DFT-r2SCAN run on Ca2Au3ZnSi4 in P-4m2 finished: average Bader volume per Ca atom = 13.5 Å3, average Bader volume per Au atom = 25.4 Å3, average Bader volume per Zn atom = 14.6 Å3, average Bader volume per Si atom = 16.9 Å3
DFT-r2SCAN run on Nb2Ni3Ru3 in Pmmm finished: mean interband ε″ (800–2500 nm) = 51
DFT-r2SCAN run on Hf3TiRh2 in P4mm finished: imaginary part of the interband dielectric function at 0.5 eV = 90, imaginary part of the interband dielectric function at 0.75 eV = 43, imaginary part of the interband dielectric function at 1 eV = 29, imaginary part of the interband dielectric function at 1.25 eV = 23, imaginary part of the interband dielectric function at 1.5 eV = 26, imaginary part of the interband dielectric function at 2 eV = 27
DFT-r2SCAN run on intermetallic Ti8NiPd3 in #123 finished: spectral reflectance R(λ) at 450 nm = 56 %, spectral reflectance R(λ) at 550 nm = 60 %, spectral reflectance R(λ) at 633 nm = 61 %, spectral reflectance R(λ) at 650 nm = 61 %
DFT-r2SCAN run on intermetallic MgCu6Zn6 in #71 finished: CIELAB lightness = 91, colour parameter a* = -2, CIELAB yellow-blue coordinate b* = 4, colour coordinate C* (CIELAB) = 4
r2SCAN+U run on Na2NiAlF7 (sodium nickel aluminum fluoride) in #74 finished: occupation n_3d per Ni atom = 8.1, nickel 3d band centre (filled states only, valence band top at zero) = -1.56 eV, occupation n_3p per Al atom = 0.5, aluminum 3p band centre (filled states only, valence band top at zero) = -4.57 eV, occupation n_2p per F atom = 5.7, fluorine 2p band centre (filled states only, valence band top at zero) = -3.26 eV
r2SCAN+rVV10 run on Sn6PSe3S2 in C2/m finished: occupation n_5s per Sn atom = 1.8, DOS-weighted average of E − E_F over occupied Sn 5s states = -6.05 eV, occupation n_5p per Sn atom = 1.8, occupation n_3p per P atom = 3.8, DOS-weighted average of E − E_F over occupied P 3p states = -3.36 eV, occupation n_4p per Se atom = 4.5
DFT-r2SCAN run on TaNb14Ir in Cmmm finished: C44 = 59.7 GPa, C55 = 26.7 GPa, C66 = 10.1 GPa